## BaAsO3 [R3m]
r²SCAN results
enthalpy of formation: -2.0 eV/atom

## Zn$_{7}$S$_{4}$Te$_{3}$ [R3m]
r²SCAN results
enthalpy of formation: -0.7 eV/atom

## ZrTi$_{3}$C$_{2}$ [Pm]
GGA-PBEsol results
enthalpy of formation: -0.7 eV/atom

## GaNbO4 [P21212]
GGA-PBEsol results
enthalpy of formation: -2.3 eV/atom

## MnCo$_{4}$ [I4/m]
LDA results
remark: doubtful: it includes the strain energy of another functional's geometry
enthalpy of formation: 0.0 eV/atom

## TiSiO4 [I-4]
LDA results
remark: doubtful: it includes the strain energy of another functional's geometry
enthalpy of formation: -3.1 eV/atom

## MgPtZnIn [F-43m]
LDA results
enthalpy of formation: -0.4 eV/atom

## Sr$_{2}$MgTe$_{3}$ [P$\bar{3}$m1]
LDA results
enthalpy of formation: -1.4 eV/atom